First-principles data

When an O atom (in CO2; bonded to C, and to Si of the surface) of reacted CO2 (turned into C2H3O2 (with CH3 from the slab, on Si)) on α-cristobalite SiO2(101) with 4.9 Si-CH3 per nm² (coverage 0.61 per nm²) is calculated with r2SCAN ΔSCF on r2SCAN+rVV10 geometries (remark: not checked against measurements; other products may be lower), the O 1s XPS chemical shift referenced to the O atom bonded to C in the free CO₂ molecule is -3.48 eV, the initial-state part of BE(O 1s) − BE(1s of C-bonded O in CO₂ gas) is -1.48 eV and the final-state contribution to the O 1s core-level shift relative to O bonded to C in gas-phase CO₂ is -2.00 eV. We ran HSE06 ΔSCF on r2SCAN geometries on N on O's site next to Si on Ga's site in InGaZnO4 (P2/m) (Ga and Zn ordered in rows, charge +2, on the O site with 2 Ga at 1.90 Å and 2 Zn at 1.99 to 2.34 Å, atom: O with 1 N at 1.59 Å, 1 Si at 1.82 Å and 1 In at 2.24 Å, 1.6 Å from the defect) (remark: such values missed their lab check) and found that its O 1s core-level shift relative to the same site in the perfect crystal is 2.09 eV and its O 1s core-level shift with respect to the site-averaged pristine bulk value is 1.99 eV.